Within ωB97X-D3(BJ), the transition state of the gas-phase abstraction NiCl2 + GeH3 → NiCl + GeH3Cl (doublet path, step 1 of 2) is found to have a magnitude of the imaginary frequency of 66 cm-1, a Ni-Ge distance (additional bond between the two reactants) of 2.37 Å, a Ni-Ge Mayer bond order (additional bond between the two reactants) of 0.57, a total Hirshfeld charge on the first reactant's atoms of -0.24 e and a net spin population on the first reactant's atoms of 1.09. a freestanding (-111)-oriented monoclinic HfO2 (P21/c) thin film with a thickness of 3 cation layers (44 Å² surface cell, 4 H2O added to each of the top and bottom faces) was studied in PBEsol on r²SCAN+rVV10 geometries (remark: not checked against measurements; some molecules are loosely bound and turn easily; sensitive to the arrangement of H), where its magnitude of the difference between its faces' vacuum levels equals 0.00 eV. Sr/Nb co-doped tetragonal HfO2 (P42/nmc) with 6.25% Sr and 12.5% Nb on the cation sites (0 GPa, Hf26Nb4Sr2O64 quasirandom supercell, single configuration) was studied in LDA (remark: the same calculation in r2SCAN+rVV10 missed its lab check; the tetragonal cell is distorted, and is tetragonal only on average), where its energy relative to the polar Pca21 phase equals 31.6 meV per formula unit. Within PBEsol on rescaled RPBE geometries, interstitial S in Co [P63/mmc] (ferromagnetic, under 1 bar each of H2S and H2, if no compound forms) (remark: not checked against measurements) is found to have a log10 of the solubility in S atoms per host atom (100 °C) of -35.4, a log10 of the solubility in S atoms per host atom (400 °C) of -20.6 and a log10 of the solubility in S atoms per host atom (800 °C) of -13.5. Within RPBE//rev-vdW-DF2, CH3CH2I* dissociation to C2H5* and I* on the Ru(0001) surface at a Cp precoverage of 1.9 nm⁻² (in-plane cell area 1.59 nm²) (remark: further bonds break past the saddle) is found to have an activation barrier from the adsorbed reactant of 0.15 eV and a reverse activation barrier from the separately adsorbed products of 1.28 eV. The germanium-selenium pair (Ge_Si–Se_Si) in silicon (Si) (M_tot = 1 μ_B at q = +1, M_tot = 0 μ_B at q = 0) was studied in DD-r²SCAN (remark: such values missed their lab check), where its relaxation energy (charge +1, from the geometry of charge 0) equals 0.02 eV, its Huang Rhys factor (charge +1, from the geometry of charge 0) equals 0.55, its effective phonon energy (charge +1, along the +1/0 configuration coordinate) equals 35 meV, its relaxation energy (charge 0, from the geometry of charge +1) equals 0.02 eV, its Huang Rhys factor (charge 0, from the geometry of charge +1) equals 0.55 and its effective phonon energy (charge 0, along the +1/0 configuration coordinate) equals 34 meV. Within HSE06, the magnesium-niobium pair (Mg_Zr–Nb_Zr) in m-zirconia (most stable geometry for each charge state) (remark: not checked against measurements) is found to have a relaxation volume (charge -2, Fermi level at the valence band top) of -1.8 Å³ and a relaxation volume (charge -2, Fermi level at the conduction band bottom) of -0.6 Å³. Within harmonic transition-state theory on optB88-vdW//rev-vdW-DF2, the decomposition of surface-bound Ni(CH2CHCH2)2 to surface-bound Ni(CH2CHCH2) and CH2CHCH2 on aluminum-terminated Ni2Al3(10-11) (remark: the same calculation in rev-vdW-DF2 missed its lab check on barriers) is found to have a log10 of the forward rate constant in s⁻¹ (200 °C) of 10.3, a log10 of the forward rate constant in s⁻¹ (300 °C) of 10.7, a log10 of the forward rate constant in s⁻¹ (400 °C) of 11.0, a log10 of the backward rate constant in s⁻¹ (300 °C, per site at unit coverages) of 3.5 and a log10 of the reaction probability per collision from the gas (300 °C) of 0.0.